Computed values

crystal; space group; system; method; remark; work function [eV]
Ba3Pd2Ga2; Immm; (100) surface, 8.7 Å film; hybrid DFT (HSE06); -; 2.58
AlZnZr2(100); I4/mmm, no. 139; 6.4 Å film; DFT (LDA); -; 3.44
InPd2Y2; -; (100) slab, about 8 Å thick, with Pt for the outermost Pd; DFT (PBEsol); -; 3.23
GaPd5Pt6(001); Immm, no. 71; 17.5 Å film; DFT (LDA); -; 5.53
SnAuSb(001); P213, no. 198; 6.6 Å film; TM; doubtful: the cells may differ in a second way, such as a distortion that only some of them made, so their differences needn't come from the stated change; 4.30
NiPdSr2As4(110); Amm2, no. 38; 7.8 Å film; DFT (PBEsol); -; 3.73
Cu4Co; -; (0001) slab, about 10 Å thick ({111} on the underlying cubic axes), with Fe for the outermost Cu; hybrid DFT (HSE06); -; 4.70
Mo6W5Ta(001); Immm, no. 71; 20.1 Å film; DFT (r2SCAN); -; 4.67